Simulation summary

TaMo5N6 [C2/m], +3% biaxial strain in the (001) plane by DFT (PBE) => density of states N(E) averaged over approximately E$_{F}$ ± 0.4 eV 0.428 states/eV per atom
Pt$_{2}$SSe$_{3}$ [P2/m, #10] by DFT-LDA => density of states N(E) averaged over approximately E$_{F}$ ± 0.4 eV 0.236 states/eV per atom
WMoTe$_{4}$ [P2$_{1}$/m, #11], +1.6% (001) biaxial strain by LDA+SOC => density of states N(E) averaged over approximately E$_{F}$ ± 0.4 eV 0.357 states/eV per atom
C14 TiZn$_{2}$, +3% (0001) biaxial strain by DFT (PBEsol) (remark: doubtful) => density of states N(E) averaged over approximately E$_{F}$ ± 0.4 eV 1.105 states/eV per atom
LiCo$_{2}$S$_{2}$O$_{2}$ [Cm, #8] by LAK (remark: doubtful) => density of states N(E) averaged over approximately E$_{F}$ ± 0.4 eV 0.482 states/eV per atom
FeO2 [Fd-3m] by DFT (r2SCAN) => density of states N(E) averaged over approximately E$_{F}$ ± 0.4 eV 0.484 states/eV per atom, degree of spin polarisation around E$_{F}$ -99.87 %, largest single-site spin moment (m$_{max}$) 1.874 Bohr magnetons
RuCo2Ni2Si10 [R3m], at 4.5 GPa by DFT (PBEsol) => density of states N(E) averaged over approximately E$_{F}$ ± 0.4 eV 0.273 states/eV per atom
Mg$_{5}$Hg [P2/m, #10], in the Mg$_{5}$Zn lattice by DFT (PBEsol) => density of states N(E) averaged over approximately E$_{F}$ ± 0.4 eV 0.331 states/eV per atom
W3O8 [Cmmm], +0.75% biaxial strain in the (001) plane by DFT (PBE) => density of states N(E) averaged over approximately E$_{F}$ ± 0.4 eV 0.330 states/eV per atom, strain energy 2.596 meV/atom, average in-plane normal stress (+ tensile, − compressive) 4.899 GPa
YVAs2 [P4/mmm] by DFT-LDA => density of states N(E) averaged over approximately E$_{F}$ ± 0.4 eV 0.807 states/eV per atom, largest single-site spin moment (m$_{max}$) 1.733 Bohr magnetons
Li$_{2}$Mn$_{3}$SbO$_{8}$ [C2/m, #12] by vdW-DF => density of states N(E) averaged over approximately E$_{F}$ ± 0.4 eV 0.199 states/eV per atom, degree of spin polarisation around E$_{F}$ 22.91 %, largest single-site spin moment (m$_{max}$) 3.574 Bohr magnetons
CoCuSb$_{6}$ [Pmn2$_{1}$, #31], +3% [010] uniaxial strain by r²SCAN+rVV10 => density of states N(E) averaged over approximately E$_{F}$ ± 0.4 eV 0.477 states/eV per atom
Ag$_{4}$Cu$_{5}$Sn$_{2}$Sb [Cm, #8], -4.5% (001) biaxial strain by DFT (PBEsol) => density of states N(E) averaged over approximately E$_{F}$ ± 0.4 eV 0.298 states/eV per atom, strain energy 25.02 meV/atom, average in-plane normal stress (+ tensile, − compressive) -5.413 GPa
Hg$_{4}$Cr$_{2}$As$_{3}$I$_{3}$ [Pm, #6], +0.75% (100) biaxial strain by DFT-LDA => density of states N(E) averaged over approximately E$_{F}$ ± 0.4 eV 0.240 states/eV per atom, degree of spin polarisation around E$_{F}$ 70.45 %, largest single-site spin moment (m$_{max}$) 4.250 Bohr magnetons
AlB$_{5}$N$_{4}$P$_{2}$ [P3m1, #156] by PBE+D3 => density of states N(E) averaged over approximately E$_{F}$ ± 0.4 eV 0.118 states/eV per atom
RuMo$_{3}$N$_{4}$ [P6$_{3}$mc, #186], pressurized to 5 GPa by WC => density of states N(E) averaged over approximately E$_{F}$ ± 0.4 eV 0.362 states/eV per atom
VW$_{3}$S$_{8}$ [Imm2, #44] by PBE+D3(BJ) => density of states N(E) averaged over approximately E$_{F}$ ± 0.4 eV 0.237 states/eV per atom
Sn$_{2}$Te$_{3}$S [R$\bar{3}$m, #166] by LAK => density of states N(E) averaged over approximately E$_{F}$ ± 0.4 eV 0.363 states/eV per atom
Ti$_{12}$In$_{2}$TlSn [P$\bar{6}$m2, #187], uniaxial ε_[0001] = +2.25%, ε$_{⊥}$ = 0 by PW91 => density of states N(E) averaged over approximately E$_{F}$ ± 0.4 eV 1.252 states/eV per atom
Ti$_{6}$CN$_{5}$ [C2/m, #12], +2% biaxial strain in (100), no Poisson relaxation by DFT (r2SCAN) => density of states N(E) averaged over approximately E$_{F}$ ± 0.4 eV 0.366 states/eV per atom, strain energy 15.45 meV/atom, average in-plane normal stress (+ tensile, − compressive) 12.74 GPa
W$_{3}$Mo$_{5}$N$_{8}$ [C2/m, #12] by DFT (r2SCAN) => density of states N(E) averaged over approximately E$_{F}$ ± 0.4 eV 0.427 states/eV per atom
FeNbO$_{2}$Se$_{2}$ [P2/m, #10], nonmagnetic calculation by DFT (PBE) (remark: doubtful) => density of states N(E) averaged over approximately E$_{F}$ ± 0.4 eV 0.698 states/eV per atom
Al$_{4}$B$_{2}$N$_{3}$Sb$_{3}$ [P3m1, #156], in the Al$_{4}$B$_{2}$N$_{3}$As$_{3}$ lattice by DFT-LDA => density of states N(E) averaged over approximately E$_{F}$ ± 0.4 eV 0.261 states/eV per atom
Cr3GeN [R-3m] by DFT (PBE) => density of states N(E) averaged over approximately E$_{F}$ ± 0.4 eV 0.950 states/eV per atom, largest single-site spin moment (m$_{max}$) 1.211 Bohr magnetons